Calculated properties

interstitial H near the a-Al2O3/a-In3GaZn2O8 interface, site in a-Al2O3 at 0.2 Å from interface no. 2, bound to 1 O in the +1 state and to 1 Ga in the -1 state by HSE06 hybrid DFT (remark: one site in one model; one charge is only metastable; the H stays a proton, with its electrons on the stack's own atoms; this method missed its lab check) → transition level above valence band of amorphous In3GaZn2O8 (+1/0) 4.45 eV, transition level below conduction band of amorphous In3GaZn2O8 (+1/0) -2.19 eV, transition level above valence band of amorphous Al2O3 (+1/0) 4.95 eV, transition level below conduction band of amorphous Al2O3 (+1/0) 0.49 eV
In vacancy decorated with 2 H atoms near the amorphous HfO2/amorphous In3GaZn2O8 interface, at a depth of 3.2 Å in amorphous In3GaZn2O8 from interface 1 by TASK (remark: one site in one model; one charge is only metastable; the glass itself may hold the carrier; includes a wider rearrangement of the stack; the same calculation in HSE06 missed its lab check) → transition level above valence band of amorphous In3GaZn2O8 (+3/+2) -0.32 eV